Calculated properties

| compound | space group | case | functional | remark | result |
|---|---|---|---|---|---|
| Ga₂In₂P₃Sb | P1, no. 1 | Si_{Ga} (site 2 of 2), 1 out of 8 | PBEsol | - | calculated electronic gap between occupied and empty levels 0.000 eV |
| Zn₂Cu₂Ca₃P₄ | P3̄m1, no. 164 | Vac_{P} (q = 0) (3-fold site), cell size N_atoms = 33 | HSE06 | - | calculated electronic gap between occupied and empty levels 0.000 eV |
| VZn₂O₄ | Imma, no. 74 | Ga_{Zn} (6-fold site), 1 out of 8 | r2SCAN50 | - | calculated electronic gap between occupied and empty levels 0.000 eV; net spin magnetisation per cell 5 μ_B; highest spin moment of any atom 1.090 μ_B |
| Al₂Ga₅As₇ | Imm2, no. 44 | Vac_{Ga} (q = 0) (site 1 of 3), cell size N_atoms = 28 | r2SCAN | - | calculated electronic gap between occupied and empty levels 0.000 eV |
| Pt₂V₂S₃Se₅ | P1, no. 1 | Sb_{V} (next to 3 S and 3 Se), 1 out of 4 | BEEF-vdW | doubtful: the moment doesn't fit the electron count, so bands are partly filled on this k-mesh | calculated electronic gap between occupied and empty levels 0.000 eV |
| AlGa₆As₄Sb₃ | P1, no. 1 | As_{Sb} (q = 0) (site 3 of 3), cell size N_atoms = 28 | PBEsol | - | calculated electronic gap between occupied and empty levels 0.129 eV |
| MnPt2Se6 | - | neutral Se-on-Pt antisite in a sheet, 27-atom cell | sX-LDA | doubtful | calculated electronic gap between occupied and empty levels 0.290 eV |
| ordered inverse spinel magnesium orthotitanate | - | Sb_{Mg} (4-fold site), 1 out of 8 | DD-PBE0 | - | calculated electronic gap between occupied and empty levels 2.313 eV; net spin magnetisation per cell 1 μ_B; highest spin moment of any atom 0.441 μ_B |